Simulation summary

crystal & space group & theory & mass density [g/cc] & decomposition energy ΔE_d (compound minus competing phases) [meV per atom] & cohesive energy per atom [eV per atom] \\
\hline
LiNb7O12 & P21/c & r2SCAN meta-GGA & 5.58 & 63 & 6.62 \\